Simulation summary

crystal  space group  system  functional  result
tetragonal Ca2TaPt3Si4  #115  neutral V_Si defect (site 2 of 3), 40-atom simulation cell  TM  density of states within about 0.4 eV of the Fermi level 0.467 states/eV per atom
tetragonal Y5Cu4Ga  #123  Si_Ga defect, 1 of 4 replaced  DFT-PBEsol  density of states within about 0.4 eV of the Fermi level 0.736 states/eV per atom
tetragonal BaMg2Si2  #139  Li_Mg defect, 1 of 10 replaced  DFT-PBEsol  density of states within about 0.4 eV of the Fermi level 0.299 states/eV per atom
hexagonal ScV3B8  #191  -  optB86b-vdW  density of states within about 0.4 eV of the Fermi level 0.313 states/eV per atom
tetragonal RuSn2  #140  -  hybrid DFT (HSE06)  density of states within about 0.4 eV of the Fermi level 0.461 states/eV per atom
Y8RuIrSe6  Immm  -  OFR2  density of states within about 0.4 eV of the Fermi level 0.591 states/eV per atom
tetragonal SrZn2AlSi  #107  neutral V_Si defect, 25-atom simulation cell  DFT-PBEsol  density of states within about 0.4 eV of the Fermi level 0.339 states/eV per atom
Sr2Au5Al5  Pmmm  In substituting for Al (next to 3 Al and 5 Au), 1 in 10  DFT-PBEsol  density of states within about 0.4 eV of the Fermi level 0.377 states/eV per atom
Sc2Ti2BiSb  I4mm  Sn substituting for Sb, 1 in 5  DFT (LDA)  density of states within about 0.4 eV of the Fermi level 1.194 states/eV per atom
Heusler HfCo2Sn  -  -  hybrid DFT (HSE06)  density of states within about 0.4 eV of the Fermi level 0.238 states/eV per atom; largest spin moment on one atom 1.374 μB
tetragonal Ca2Ir3AuGe4  #115  -  vdW-DF3-opt1  density of states within about 0.4 eV of the Fermi level 0.562 states/eV per atom
hexagonal Pt2AuCu  #194  Zn_Cu defect, 12.5% Zn doping  r2SCAN+SOC  density of states within about 0.4 eV of the Fermi level 0.530 states/eV per atom